First-principles data

Within binary-encounter-Bethe (BEB) theory on Hartree-Fock orbitals with an ωB97M-V threshold, gaseous Cr(C6H6)(CO)3 (name: (benzene)tricarbonylchromium) (remark: not checked against measurements; its ionization threshold is unsure) is found to have a total electron impact ionisation cross-section at 50 eV of 20.9 Å², a total electron impact ionisation cross-section at 70 eV of 23.1 Å², a total electron impact ionisation cross-section at 100 eV of 23.3 Å², a total electron impact ionisation cross-section at 200 eV of 19.6 Å², a total electron impact ionisation cross-section at 500 eV of 12.1 Å² and a total electron impact ionisation cross-section at 1000 eV of 7.46 Å².
Within G0W0@ωB97X-D3(BJ)//ωB97X-D3(BJ), gaseous ZrHF2 (name: difluorohydridozirconium) (remark: not checked against measurements) is found to have an IE of occupied level 7, numbered from the top with degenerate levels merged of 34.4 eV, an IE of occupied level 8, numbered from the top with degenerate levels merged of 35.5 eV, an IE of occupied level 9, numbered from the top with degenerate levels merged of 37.8 eV, an IE of occupied level 10, numbered from the top with degenerate levels merged of 38.8 eV, an IE of occupied level 11, numbered from the top with degenerate levels merged of 38.9 eV and an IE of occupied level 12, numbered from the top with degenerate levels merged of 39.9 eV.